Simulation summary

## In dangling-bond defect (two In–P back bonds, one In–O) in the interfacial region of Al2O3 on In-terminated InP(001), 0.4 Å into the InP from interface 2, the lower cation-terminated (001) face of InP against Al2O3, total charge +1, reaction: In-H + H on an anion → bare In + H2
HISS results
remark: one path at one site in one model; the atom ends bonded to another, not bare; not checked against measurements
relative energy of the final state (zero = isolated neutral dangling bond + H2 gas + hole at EV of InP): -1.81 eV